HSE06 predicts that Sc$_{2}$GeTe$_{4}$(001) surface (No. 2) (12.8 Å thick layer) has a theoretical band gap E$_{g}$ of 0.76 eV.

HSE06 predicts that a (0001)-oriented surface of ZrTi$_{2}$Ni$_{9}$ intermetallic (No. 166) (12.5 Å thick layer) has a theoretical band gap E$_{g}$ of 0.00 eV.

rev-vdW-DF2 gives the (001) surface of Zr4TaN4 (I4/m) (4.6 Å film) a theoretical band gap E$_{g}$ of 0.00 eV.

LDA predicts that a (101)-oriented surface of Ti$_{2}$Fe intermetallic (No. 139) (8.4 Å thick layer) has a theoretical band gap E$_{g}$ of 0.00 eV.

HSE06 gives KPtO$_{6}$I(11$\bar{2}$0) surface (No. 149) (10.4 Å thick layer) a theoretical band gap E$_{g}$ of 2.25 eV.

r2SCAN predicts that a film with its surfaces parallel to the (001) planes of LaAu intermetallic (approx. thickness 9 Å, Ag instead of the outermost Au) has a theoretical band gap E$_{g}$ of 0.00 eV.

r2SCAN+rVV10 predicts that Li$_{4}$H$_{16}$As$_{3}$PC$_{4}$O$_{12}$ (No. 1) has a theoretical band gap E$_{g}$ of 5.31 eV.

HISS predicts that a (110)-oriented surface of sodium tantalum nitride (NaTaN$_{2}$) (No. 122) (11.3 Å thick layer) has a theoretical band gap E$_{g}$ of 2.37 eV.

HSE06 predicts that Sc$_{5}$GeTe$_{5}$(100) surface (No. 12) (18.1 Å thick layer) has a theoretical band gap E$_{g}$ of 0.00 eV.

HSE06 predicts that a (101)-oriented surface of Sc$_{3}$Pt$_{2}$In intermetallic (No. 123) (12.6 Å thick layer) has a theoretical band gap E$_{g}$ of 0.00 eV.

HSE12s predicts that the (100) surface of LaTiGe (P4/nmm) (8.2 Å film) has a theoretical band gap E$_{g}$ of 0.00 eV.

HSE12s predicts that CdHg$_{4}$SSe$_{4}$(010) surface (No. 44) (4.3 Å thick layer) has a theoretical band gap E$_{g}$ of 1.96 eV.

HSE06 predicts that Ga$_{2}$Al$_{3}$As$_{3}$Sb$_{2}$(100) surface (No. 44) (8.3 Å thick layer) has a theoretical band gap E$_{g}$ of 1.27 eV.

mBEEF predicts that a film with its surfaces parallel to the (100) planes of lanthanum zinc arsenide (LaZnAs$_{2}$) (≈8-Å-thick layer, indices in the ordered crystal's lattice basis) has a theoretical band gap E$_{g}$ of 0.00 eV.

CAM-B3LYP predicts that Pb$_{2}$Sn$_{2}$SeS$_{3}$ (No. 65) has a theoretical band gap E$_{g}$ of 2.41 eV.

HSE06 predicts that a (100) film of MgBiS2Br (about 13 Å thick (on the ordered crystal's own axes), with La for the outermost Bi) has a theoretical band gap E$_{g}$ of 2.18 eV.

HSE06 predicts that CsLiTeCl$_{6}$ (No. 149) has a theoretical band gap E$_{g}$ of 3.92 eV.

HISS predicts that Na$_{3}$H$_{2}$I (No. 71) has a theoretical band gap E$_{g}$ of 5.10 eV.

HSE06 predicts that the (11-20) surface of LiBaP (P-6m2) (17.5 Å film) has a theoretical band gap E$_{g}$ of 1.21 eV.

HISS gives CoAu$_{5}$In$_{2}$ intermetallic (No. 6) a theoretical band gap E$_{g}$ of 0.00 eV.

r2SCAN gives a (010)-oriented surface of cadmium mercury oxide (Cd$_{2}$HgO$_{3}$) (No. 44) (10.8 Å thick layer) a theoretical band gap E$_{g}$ of 0.27 eV.

r2SCAN gives the (100) surface of LaOsGe3 (I4mm) (17.7 Å film) a theoretical band gap E$_{g}$ of 0.00 eV.

PBEsol gives Ag$_{12}$InSn$_{2}$ intermetallic (No. 87) a theoretical band gap E$_{g}$ of 0.00 eV.

HLE17 gives a film with its surfaces parallel to the (001) planes of TaMo intermetallic (approximately 11 Å thick, {110} in cubic notation, with titanium replacing the outermost tantalum) a theoretical band gap E$_{g}$ of 0.00 eV.

HSE06 predicts that a (001)-oriented surface of zinc vanadium oxide (ZnVO$_{3}$) (No. 2) (15.0 Å thick layer) has a theoretical band gap E$_{g}$ of 2.98 eV.

HISS+SOC predicts that GaBNP (No. 12) has a theoretical band gap E$_{g}$ of 2.44 eV.

r2SCAN gives a (010)-oriented surface of titanium tantalum selenide (TiTa$_{2}$Se$_{4}$) (No. 12) (8.5 Å thick layer) a theoretical band gap E$_{g}$ of 0.00 eV.

PBEsol gives a (110)-oriented surface of RhCoAl$_{2}$ intermetallic (No. 225) (12.3 Å thick layer) a theoretical band gap E$_{g}$ of 0.00 eV.

In experiments on bulk Y2C (R-3m), the band gap is 0 eV (metallic, no gap). r2SCAN+SOC predicts that the (11-20) surface of Y2C (P-3m1) (8.9 Å film) has a theoretical band gap E$_{g}$ of 0.00 eV.

mBEEF predicts that a (100)-oriented surface of titanium cobalt nickel silicide (TiCoNi$_{2}$Si$_{2}$) (No. 11) (11.4 Å thick layer) has a theoretical band gap E$_{g}$ of 0.00 eV.

BEEF-vdW predicts that a film with its surfaces parallel to the (10$\bar{1}$0) planes of Ti$_{2}$Rh$_{3}$Cu intermetallic (approximately 7 Å thick, {211} in cubic notation, with gold replacing the outermost copper) has a theoretical band gap E$_{g}$ of 0.00 eV.

HSE06 gives Sr2ZnNAs (P21/m) a theoretical band gap E$_{g}$ of 1.51 eV.